Calculated properties

r²SCAN + spin-orbit coupling run on Rb3NbPo4 in I-43m finished: SOC-corrected r2SCAN band gap = 0.64 eV
r²SCAN + spin-orbit coupling run on CaFeZn2H8 in P-3 finished: SOC-corrected r2SCAN band gap = 2.14 eV
r²SCAN + spin-orbit coupling run on GaSnF4 in C2/m finished: SOC-corrected r2SCAN band gap = 3.73 eV
r²SCAN + spin-orbit coupling run on calcium pentafluoroaluminate in P2_12_12_1 finished: SOC-corrected r2SCAN band gap = 8.46 eV
r²SCAN + spin-orbit coupling run on C9H10BrIO in P-1 finished: SOC-corrected r2SCAN band gap = 2.78 eV
r²SCAN + spin-orbit coupling run on Ca3HgBr8 in R-3m finished: SOC-corrected r2SCAN band gap = 2.12 eV
r²SCAN + spin-orbit coupling run on ZnTiWO6 in P-31c finished: SOC-corrected r2SCAN band gap = 3.01 eV
r²SCAN + spin-orbit coupling run on SbOSe in C2 finished: SOC-corrected r2SCAN band gap = 0.94 eV
r²SCAN + spin-orbit coupling run on ordered GaSb0.25As0.75 in P-43m finished: SOC-corrected r2SCAN band gap = 0.35 eV; vs lab value: GaSb0.25As0.75 (alloy, F-43m): band gap 1.08 eV (film, 300 K, photoemission)
r²SCAN + spin-orbit coupling run on Nb3SeICl6 in P3m1 finished: SOC-corrected r2SCAN band gap = 0.94 eV
r²SCAN + spin-orbit coupling run on C6H16N2S4W in P-1 finished: SOC-corrected r2SCAN band gap = 2.54 eV
r²SCAN + spin-orbit coupling run on C19H15NO3S in P-1 finished: SOC-corrected r2SCAN band gap = 1.88 eV